Calculated properties

PbSn4Se5(100) (I4/mmm, no. 139), 6.5 Å slab
functional: r2SCAN
WF: 4.37 eV

InGaBi2 (P-4m2), (001) surface, 19.1 Å film
functional: PBEsol
remark: doubtful
density of states within about 0.2 eV of the Fermi energy: 0.276 states/eV per atom

ordered Si0.5Sn0.125Ge0.375 (Pm-3m, no. 221)
functional: PBEsol
calculated bandgap energy: 0.00 eV

ilmenite cadmium metastannate
functional: LDA
remark: doubtful: it includes the strain energy of another functional's geometry
ΔEf: -1.79 eV atom⁻¹

protactinium diantimonide (PaSb2), film, in (100) orientation,, ca. 9 Å thick, outermost antimony exchanged for arsenic
functional: HSEsol
VBM depth below vacuum: 4.47 eV

La3Al11 (Immm), Zn substituting for Al (10-fold site), 9.09% Zn
functional: r2SCAN
density of states within about 0.4 eV of the Fermi energy: 0.299 states/eV per atom

indium metal (In) (I-43d, no. 220), (001) slab, 7.3 Å slab
functional: LDA
WF: 4.22 eV
experimental value: In (phase not stated): work function = 4.12 eV (polycrystal or average over low-index faces)

GaAl2BP4 (Pm, no. 6)
functional: PET-OMat-S (machine-learned potential)
ΔEf: -0.37 eV atom⁻¹

CdZnSiO4 (I212121, no. 24), Al-on-Si substitution (Al_{Si}), 1 in every 4 substituted
functional: PBE+D3
remark: doubtful
total spin moment ms of the cell: 0.999 μ_B

SnSiO4 (P-421m), (100) surface, 9.1 Å film
functional: PBE
VBM depth below vacuum: 7.39 eV

GaNb4Se8 (F-43m), neutral Se vacancy (4-fold site), 26-atom cell
functional: PBEsol
average outward relaxation of the first-neighbor shell around the defect: -0.099 Å
largest atomic shift in the host crystal: 0.683 Å

Cu4BiAs2PS4 (Pm, no. 6)
functional: PBEsol
crystal density: 5.475 g/cm3
mean nearest-neighbour distance: 2.264 Å
lattice constant a: 5.297 Å
lattice parameter b: 3.838 Å
unit-cell edge length c: 11.52 Å
β (conventional cell): 90.24 deg

ScCd3(0001) (P63/mmc, no. 194), 9.6 Å slab
functional: r2SCAN
mean nearest-neighbour distance: 3.022 Å
film thickness (nucleus to nucleus): 7.484 Å
minimum nearest-neighbour distance: 3.006 Å

fcc copper, neutral Cu vacancy (Va_{Cu}), calculated in a cell of 27 atoms
functional: PBEsol
average outward relaxation of the first-neighbor shell around the defect: -0.025 Å
largest atomic shift in the host crystal: 0.025 Å

InGa2As3(100) (Imm2, no. 44), 4.1 Å slab
functional: PBEsol
mean nearest-neighbour distance: 2.447 Å
film thickness (nucleus to nucleus): 2.603 Å
minimum nearest-neighbour distance: 2.412 Å

diamond cubic elemental silicon(001), 21.7-Å-thick slab passivated with hydrogen
functional: rSCAN
EA: 4.00 eV

FeCo3 (C2/c, no. 15)
functional: MACE-MPA-0 (machine-learned potential)
K0: 160 GPa

YAuCu4 (F-43m), neutral Y vacancy, 24-atom cell
functional: PBE
density of states within about 0.4 eV of the Fermi energy: 0.468 states/eV per atom

ordered Hf0.5Ti0.5N(11-20) (P-6m2, no. 187), 9.0 Å slab
functional: LDA
WF: 4.06 eV

Zn6SeTe5 (P1)
functional: r2SCAN
volume per atom: 27.5 A^3/atom

SnGe2S4O2 (P1, no. 1)
functional: MACE-MPA-0+D3(BJ) (machine-learned potential)
shear modulus (VRH average): 14.81 GPa
Hill Young's modulus EH: 38.29 GPa
Γ-point frequency of the computational cell's topmost phonon branch: 720.6 cm^-1
enthalpy of mixing ΔH_mix from the C2 end members SnGe2O6 and SnGe2S6: 65.60 meV atom⁻¹
ν (Hill average): 0.293
speed of sound (longitudinal, polycrystalline): 3.704 km s⁻¹

NbWSi4 (C2/m, no. 12)
functional: PET-MAD-S 1.6 (machine-learned potential)
remark: without LO-TO splitting
highest optical phonon frequency at Γ: 388 cm^-1

ordered Ga0.25Al0.75N (P-43m, no. 215), O-on-N substitution (O_{N}), 1 in every 16 substituted
functional: revTPSS
remark: doubtful: it includes the strain energy of another functional's geometry
ΔE_sub: -0.72 eV

Heusler VMn2Al(110) (Fm-3m, no. 225), 4.1 Å slab
functional: PBEsol
remark: doubtful
surface energy σ: 2.63 J m-2

CdCoC2O6 (R-3, no. 148)
functional: LDA+U
net spin moment: 0.30 μB per atom

ZnCl2 (I-42d), (110) surface, 9.7 Å film
functional: PBE+D3
VBM depth below vacuum: 7.64 eV

ordered Cd0.5Hg0.5S(110) (Pmn21, no. 31), 14.6 Å slab
functional: r2SCAN
VBM depth below vacuum: 5.96 eV

HfRe2(10-10) (P63/mmc, no. 194), 4.5 Å slab
functional: PBEsol
surface energy σ: 3.29 J m-2

In3BN4 (P-43m, no. 215)
functional: PBE
remark: doubtful: it includes the strain energy of another functional's geometry
enthalpy of mixing ΔH_mix from the F-43m end members BN and InN: 313.4 meV atom⁻¹

VAg3(111) (Pm-3m, no. 221), 9.5 Å slab
functional: LDA (VWN)
remark: doubtful: it includes the strain energy of another functional's geometry
surface energy σ: 1.32 J m-2

indium gallium zinc oxide (InGaZnO4) (R3m, no. 160), Cd-on-Ga substitution (Cd_{Ga}), 1 in every 4 substituted
functional: PBE+D3(BJ)
remark: doubtful
total spin moment ms of the cell: 0.000 μ_B
maximum site-projected spin moment: 0.000 μ_B

CoCuAl2 (Pmn21), (100) surface, 4.1 Å film
functional: PBEsol
WF: 4.62 eV